## Au5Zn3 (P4/mmm, #123), +1.5% isotropic strain within the (001) plane
DFT (r2SCAN) results
perpendicular strain ε_⊥ along the (001) normal: -1.942 %

## TiW2Mn (P4/nmm, #129), +1.2% isotropic strain within the (001) plane
DFT (r2SCAN) results
perpendicular strain ε_⊥ along the (001) normal: -0.902 %

## Cs2AuH5 (I4mm, #107), -2% isotropic strain within the (001) plane
hybrid DFT (HSE06) results
perpendicular strain ε_⊥ along the (001) normal: 1.799 %

## ordered Mg0.5Cd0.25Zn0.25Te (I-42m, #121), +1% isotropic strain within the (001) plane
hybrid DFT (HSE06) results
perpendicular strain ε_⊥ along the (001) normal: -1.295 %

## ordered Mg0.25Cd0.25Zn0.5S (I-42m, #121), +1.5% isotropic strain within the (001) plane
hybrid DFT (HSE06) results
perpendicular strain ε_⊥ along the (001) normal: -1.889 %

## HgI (I4/mmm, #139), -2% isotropic strain within the (001) plane
HSE06+D3 results
perpendicular strain ε_⊥ along the (001) normal: 0.336 %

## FeCo2PtN (P4/mmm), +2% biaxial strain in the (001) plane
DFT-PBEsol results
perpendicular strain ε_⊥ along the (001) normal: -1.388 %

## CoPt6Sn (P4/mmm, #123), +2% isotropic strain within the (001) plane
DFT-PBEsol results
perpendicular strain ε_⊥ along the (001) normal: -2.695 %

## Ti2CrN3 (I4/mmm, #139), -2.25% isotropic strain within the (001) plane
DFT-PBEsol results
perpendicular strain ε_⊥ along the (001) normal: 1.080 %

## NdNi4Cu (Cmmm), -1.5% biaxial strain in the (001) plane
DFT-PBEsol results
perpendicular strain ε_⊥ along the (001) normal: 1.114 %

## tetragonal YNbO4, -1% isotropic strain within the (001) plane
DFT (r2SCAN) results
perpendicular strain ε_⊥ along the (001) normal: 0.667 %

## Ag8Ni (I4/mmm, #139), -1.5% isotropic strain within the (001) plane
DFT (r2SCAN) results
perpendicular strain ε_⊥ along the (001) normal: 2.584 %